Calculated properties

We ran r2SCAN+rVV10 on r2SCAN geometries on one impact of a neutral 50 eV Ar atom on reconstructed clean β-Si₃N₄(0001) (polar angle 75° from the surface normal, flight line 1.55 Å from N 0.5 Å down from the top and 1.64 Å from Si 0.9 Å down from the top, slab temperature 0 K, taken at the force maximum on the projectile) (remark: not checked against measurements; one trajectory, not a mean) and found that its potential energy (relative to the slab at rest and the projectile far away) is 4.93 eV.
When one impact of a neutral 50 eV Ar atom on bare TiN(100) surface (incident at 55° from the normal, on a line that passes 1.00 Å from N at the top and 0.68 Å from Ti 0.2 Å below the top, slab at 0 K, at the moment of the greatest force on the projectile) is calculated with RPBE on r2SCAN geometries (remark: not checked against measurements; one trajectory, not a mean), the potential energy (relative to the slab at rest and the projectile far away) is 18.94 eV.
We ran r2SCAN meta-GGA on one impact of a neutral 25 eV Kr atom on clean (110) surface of molybdenum (normal incidence, impact line 0.87 Å from a top Mo atom and 0.84 Å from another Mo atom 2.1 Å below the top, slab at 0 K, at peak force on the projectile) (remark: not checked against measurements; one trajectory, not a mean) and found that its potential energy (relative to the slab at rest and the projectile far away) is 12.36 eV.
We ran r2SCAN+rVV10 on r2SCAN geometries on one impact of a neutral 35 eV Ar atom on bare Si0.5Ge0.5(100), with buckled dimers (p(2×2)) (incident along the normal, aimed at a point 0.1 Å from the middle of the widest gap between the top atoms, on a line that passes 0.51 Å from Ge 2.9 Å below the top and 1.52 Å from Ge 4.3 Å below the top, slab at 0 K, at the moment of the greatest force on the projectile) (remark: not checked against measurements; one trajectory, not a mean) and found that its potential energy (relative to the slab at rest and the projectile far away) is 20.84 eV.